Crystal & Space group & Method & Result \\
\hline
Cd5(SH)S4Cl & Pm & HSE06+D3 & calculated smallest direct gap 2.47 eV; bandgap calculated with spin–orbit coupling (SOC) 2.45 eV; mass density 4.46 g/cc; energy relative to the most stable decomposition products 22 meV atom⁻¹ \\
Cs$_{3}$GdO$_{6}$Sc$_{2}$ & C2/m & HSE06 & calculated smallest direct gap 3.78 eV; bandgap calculated with spin–orbit coupling (SOC) 3.56 eV \\
Zr2WO4(PO4)2 & Pbcn & HSE06 & calculated smallest direct gap 5.30 eV; bandgap calculated with spin–orbit coupling (SOC) 5.28 eV \\
CaMg$_{3}$O$_{4}$ & R$\bar{3}$m & HSE06 & calculated smallest direct gap 6.08 eV \\
CdGeHgS$_{4}$ & I$\bar{4}$ & HSE06+D3 & calculated smallest direct gap 2.70 eV; bandgap calculated with spin–orbit coupling (SOC) 2.67 eV; mass density 5.07 g/cc; energy relative to the most stable decomposition products 10 meV atom⁻¹ \\
Ge$_{6}$Sn & R$\bar{3}$ & HSE06 & calculated smallest direct gap 0.42 eV; bandgap calculated with spin–orbit coupling (SOC) 0.30 eV \\
Ge$_{2}$S$_{3}$ & Pnma & HSE06 & calculated smallest direct gap 1.11 eV; bandgap calculated with spin–orbit coupling (SOC) 0.99 eV \\
BiFS$_{13}$Ti$_{6}$ & R3 & HSE06+D3 & calculated smallest direct gap 1.53 eV; mass density 3.55 g/cc; energy relative to the most stable decomposition products 126 meV atom⁻¹ \\
InMg$_{4}$NO$_{4}$ & I4/m & HSE06 & calculated smallest direct gap 4.27 eV; bandgap calculated with spin–orbit coupling (SOC) 3.84 eV; mass density 4.76 g/cc; energy relative to the most stable decomposition products 157 meV atom⁻¹ \\
BeK$_{2}$Se$_{4}$Sn & I$\bar{4}$2m & HSE06 & calculated smallest direct gap 2.96 eV \\
CuGaS$_{4}$SrZn & P3$_{1}$ & HSE06 & calculated smallest direct gap 2.88 eV \\
O$_{7}$SnV$_{2}$ & Pa$\bar{3}$ & r2SCAN+U & calculated smallest direct gap 3.19 eV \\